Computed values

Task: estimate the r2SCAN+rVV10 result for monoclinic CsRbO (P2/m).
Answer: density ρ 4.35 g/cm3, formation energy with respect to competing phases 29 meV per atom and cohesive energy Ec 2.62 eV atom⁻¹

Q: What does r²SCAN give for KAg4AsO4 (F-43m)?
A: The average volume per atom is 16.8 Å^3/atom.

Task: estimate the HSE06 result for orthorhombic BaAl₂Te₄ (Ama2).
Answer: calculated min. direct gap 2.61 eV

Q: What does HSEsol give for Rb2Pt3Se4 (R-3m)?
A: The ΔHf is -0.84 eV atom⁻¹.